{"formula": "W3Cr2", "sg": "P4/mmm", "case": "(001) surface, 7.6 Å film", "xc": "HSEsol", "N(E) within ~0.2 eV of EF [states/eV per atom]": 0.854}
{"formula": "InGa2N2As", "sg": "Imm2", "case": "(010) surface, 5.4 Å film", "xc": "vdW-DF3-opt2", "N(E) within ~0.2 eV of EF [states/eV per atom]": 0.233}
{"formula": "InAl7As8", "sg": "Pmm2", "xc": "r2SCAN+rVV10", "calculated largest spacing between adjacent energy levels near the Fermi level [eV]": 1.629, "calculated energy gap between occupied and unoccupied states [eV]": 1.629}
{"formula": "Ti4Cu2O", "sg": "Fd-3m", "case": "In substituting for Cu, 1 in 8", "xc": "DFT-LDA", "N(E) within ~0.4 eV of EF [states/eV per atom]": 0.923, "M_tot per cell [Bohr magnetons]": 0.010, "maximum spin magnetic moment on a single atom [Bohr magnetons]": 0.001}
{"formula": "Ba2Cu2Cd2S5 (100) surface", "sg": "C2/m", "case": "19.9 Å film", "xc": "optB88-vdW", "remark": "doubtful: it includes the strain energy of another functional's geometry", "γ_surf [J/m²]": 0.65}
{"formula": "SrMgPd5P2", "sg": "P4/mmm", "xc": "AM05", "N(E) within ~0.4 eV of EF [states/eV per atom]": 0.335}
{"formula": "Y2CSe", "sg": "R-3m", "xc": "GGA-PBEsol", "calculated electronic band gap [eV]": 0.00}
{"formula": "Ca2In5Ga", "sg": "I4/mmm", "xc": "r²SCAN", "lattice parameter along the a axis [Å]": 6.500, "length of lattice vector c [Å]": 9.392}
{"formula": "CrHfCN", "sg": "P4/mmm", "case": "lead-for-hafnium substitution (Pb(Hf)), 1 in 8", "xc": "PBEsol+DMFT", "largest screened d-shell local moment in the paramagnetic phase [Bohr magnetons]": 2.868, "largest unscreened (instantaneous) d-shell local moment [Bohr magnetons]": 3.152}
{"formula": "Mg4NiAu2 (10-10) surface", "sg": "R-3m", "case": "6.4 Å film", "xc": "rMS-RPBEl", "electron work function [eV]": 3.50}
{"formula": "Cu2Zn3", "sg": "Fdd2", "xc": "r²SCAN", "lattice parameter along the a axis [Å]": 8.717, "b-axis lattice constant [Å]": 12.37, "length of lattice vector c [Å]": 4.745}
{"formula": "WRu2 (001) surface", "sg": "I41/amd", "case": "5.9 Å film", "xc": "WC", "N(E) within ~0.2 eV of EF [states/eV per atom]": 1.188}
{"formula": "V3Ru2Fe2 (0001) surface", "sg": "R-3m", "case": "11.8 Å film", "xc": "GGA-PBEsol", "remark": "doubtful", "γ_surf [J/m²]": 3.05}
{"formula": "Ca2AuO2Br", "sg": "R-3m", "case": "(11-20) surface, 3.8 Å film", "xc": "r²SCAN", "calculated direct gap Eg,dir [eV]": 2.949}
{"formula": "InAlAs2", "sg": "Amm2", "case": "neutral arsenic vacancy (V(As)) (next to 3 Al, 1 As and 1 In), 48-atom cell", "xc": "TASK", "N(E) within ~0.4 eV of EF [states/eV per atom]": 0.241}
{"formula": "La4Cu2O (100) surface", "sg": "I4/mmm", "case": "9.8 Å film", "xc": "r2SCAN+rVV10", "electron work function [eV]": 2.54}